compound, space group, method, result
H4Pb2CuO4I2, "P4mm, no. 99", SevenNet-l3i5 (machine-learned potential), lowest optical phonon frequency at Γ (imaginary shown as negative) 37.60 cm⁻¹
NbCuAl, "Imma, no. 74", HSE06, calculated electronic band gap 0.00 eV